Calculated properties

With r2SCAN+rVV10, we obtain for the reaction [C8H18O3P]H* + Ru(EtCp)2 → [C8H18O3P]Ru(EtCp)* + EtCpH (Ru(EtCp)2 = bis(ethylcyclopentadienyl)ruthenium) at a full inhibitor layer of octylphosphonic acid (bound by OctPO3H2 → PC8H18O3* + ½ H2; 5.7 per nm²), less one molecule per cell, on clean Ru(0001) (1.57 nm² surface unit cell) (remark: not checked against measurements; a higher saddle may lie on the way; an inhibitor lifts off the surface, over an unknown barrier; an unconfirmed saddle; the reference layer relaxed to a lower form) a TS energy relative to separated reactants of 3.05 eV and a transition-state energy relative to the adsorbed state of 3.67 eV.
With transition-state theory on rev-vdW-DF2//r2SCAN+rVV10, we obtain for the reaction [C4H10O3P]H* + MoF6 → [C4H10O3P]MoF5* + HF at a full inhibitor layer of butylphosphonic acid (bound by BuPO3H2 → PC4H10O3* + ½ H2; 5.4 per nm²) on bare W(110) (1.48 nm² cell, gas at 10 Pa) (remark: not checked against measurements; an unconfirmed saddle; each molecule is taken to wait as the bound ion; its electronic state is in doubt; with estimated vibrations) a log10 γ (γ = reaction probability per collision) at 400 °C of -0.7.
Calculations on MoO2Cl2 adsorbed on a full inhibitor layer of (dimethylamino)trimethylsilane (bound by SiMe3(NMe2) + H* → SiC3H9* + C2H7N; 3.1 per nm²) on hydroxylated monoclinic HfO2(-111), with 2.3 terminal OH and 2.3 bridging OH per nm² (1.31 nm² cell) with transition-state theory on HSE06-D3(BJ)//r2SCAN+rVV10 (remark: not checked against measurements; with estimated vibrations) yield a log10 of the rate coefficient for molecular desorption in s⁻¹ at 250 °C of 12.8.
Calculations on tricarbonyl(trimethylenemethane)ruthenium adsorbed on a full inhibitor layer of dichlorodimethylsilane (bound by SiMe2Cl2 → SiC2H6Cl* + Cl*; 1.7 per nm²), less one molecule per cell, on pristine TiN(100) (1.78 nm² surface unit cell) with r2SCAN+rVV10 (remark: not checked against measurements; its electronic state is in doubt) yield a ΔE_ads for the molecularly adsorbed state (negative = stable) of -1.14 eV.
With rev-vdW-DF2//r2SCAN+rVV10, we obtain for the reaction MoCl5 → MoCl4(Cl)* + Cl* (in which the surface's Si-Cl bond parts, with what it took from the surface in brackets) on β-Si3N4(0001) with 6.0 Cl and 6.0 NH per nm² (1.50 nm² cell) (remark: not checked against measurements) an E(adsorbed products) − E(separated reactants) of -0.31 eV.
Calculations on the reaction [C2H3O2]* + Ru(EtCp)2 → EtCp* + [C2H3O2]Ru(EtCp) (Ru(EtCp)2 = bis(ethylcyclopentadienyl)ruthenium) at a full inhibitor layer of acetic acid (bound by AcOH + OH* → C2H3O2* + H2O; 3.8 per nm²) on disordered RuO₂ on Ru(0001) with an OH density of 3.8 nm⁻² (ruthenium native-oxide model) (1.57 nm² surface unit cell) with optB88-vdW//r2SCAN+rVV10 (remark: not checked against measurements; its electronic state is in doubt; one patch of a glass that a learned potential made) yield a reaction energy from the separated reactants to the separated products of 2.46 eV.
With transition-state theory on rev-vdW-DF2//r2SCAN+rVV10, we obtain for the reaction [C5H5N]* + Ru(tmm)(CO)3 → [C5H5N]Ru(tmm)(CO)2* + CO (Ru(tmm)(CO)3 = tricarbonyl(trimethylenemethane)ruthenium) at a full inhibitor layer of pyridine (bound by pyridine → C5H4N* + H*; 2.0 per nm²) on amorphous MoO3 with 4.1 OH per nm² (a model of molybdenum's native oxide) (1.46 nm² cell, gas at 10 Pa) (remark: not checked against measurements; a structure isn't fully relaxed; from a constrained structure, not a true saddle; one patch of a glass that a learned potential made; with estimated vibrations) a common logarithm of the forward reaction rate coefficient (per second, from the adsorbed state) at 250 °C of -8.9.
With rev-vdW-DF2//r2SCAN+rVV10, we obtain for the reaction [C4H9S]* + SiH2(NEt2)2 → NEt2* + [C4H9S]SiH2(NEt2) (SiH2(NEt2)2 = bis(diethylamino)silane) at a full inhibitor layer of butanethiol (bound by BuSH → C4H9S* + ½ H2; 6.1 per nm²), less one molecule per cell, on bare Cu(111) (1.48 nm² cell) (remark: not checked against measurements; from a constrained structure, not a true saddle) a TS energy relative to separated reactants of 3.40 eV and a transition-state energy relative to the adsorbed state of 3.97 eV.